Calculated properties

- alpha-quartz silica, carbon substituting for oxygen, spin magnetic moments of 0 and 1 μB in charge states +2 and +1, respectively: r2SCAN (remark: one charge is never the lowest (negative U)) generalized coordinate change ΔQ, charge states +2/+1 1.67 amu^½ Å, largest single-atom relaxation between charge states +2 and +1 0.14 angstrom
- beta-silicon nitride, antimony substituting for nitrogen, N site, CN = 3 (Si), d_avg = 1.74 Å, M = 0 μB (q = +2), 1 μB (q = +1), metastable at q = +2: HSE06 (remark: it has rearranged away from the named sites; one charge is never the lowest (negative U)) generalized coordinate change ΔQ, charge states +2/+1 2.66 amu^½ Å, largest single-atom relaxation between charge states +2 and +1 0.20 angstrom
- monoclinic hafnium oxide (P21/c), pair made of strontium substituting for hafnium and an interstitial hydrogen atom, M_tot = 1 μ_B at q = +2, M_tot = 0 μ_B at q = +1, metastable state at q = +1: DD-r²SCAN generalized coordinate change ΔQ, charge states +2/+1 3.51 amu^½ Å, largest single-atom relaxation between charge states +2 and +1 0.17 angstrom
- IGZO (P2/m), pair made of silicon substituting for gallium and an oxygen-site vacancy, cation-ordered model, O sublattice site surrounded by 2 Ga + 2 Zn at 1.99 Å on average, spin moment 1 μB at charge +2 and 0 μB at charge +1, higher-energy local minimum at charge +2: DD-r²SCAN (remark: one charge is never the lowest (negative U); the pair isn't bound at some charges) generalized coordinate change ΔQ, charge states +2/+1 5.13 amu^½ Å, largest single-atom relaxation between charge states +2 and +1 0.32 angstrom
- silicon-I, substitutional tantalum impurity, spin magnetic moments of 1 and 2 μB in charge states 0 and -1, respectively: HSE06 generalized coordinate change ΔQ, charge states 0/-1 0.63 amu^½ Å, largest single-atom relaxation between charge states 0 and -1 0.03 angstrom
- 4H-silicon carbide, calcium substituting for silicon, at the k site of Si, total magnetic moment 2 μ_B for q = 0 and 1 μ_B for q = -1: DD-r²SCAN (remark: the spin is unsure) generalized coordinate change ΔQ, charge states 0/-1 1.11 amu^½ Å, largest single-atom relaxation between charge states 0 and -1 0.11 angstrom
- wurtzite GaN (P63mc), Li on Ga's site, net spin 3 μB at charge +1 and 2 μB at charge 0: HISS (remark: the same atoms are lower as another defect; the spin is unsure) generalized coordinate change ΔQ, charge states +1/0 1.93 amu^½ Å, largest single-atom relaxation between charge states +1 and 0 0.16 angstrom
- zinc-blende SiGe, palladium substituting for silicon, chemically ordered alloy, total spin moment of 1 μ_B in the +1 charge state and 0 μ_B in the 0 charge state: HSE06 (remark: the same atoms are lower as another defect; the spin is unsure) generalized coordinate change ΔQ, charge states +1/0 2.46 amu^½ Å, largest single-atom relaxation between charge states +1 and 0 0.11 angstrom
- cubic indium oxide, chromium substituting for indium, In site, CN = 6 (O), d_avg = 2.19 Å, M = 2 μB (q = +1), 3 μB (q = 0), metastable at q = 0: HSE06 generalized coordinate change ΔQ, charge states +1/0 1.90 amu^½ Å, largest single-atom relaxation between charge states +1 and 0 0.19 angstrom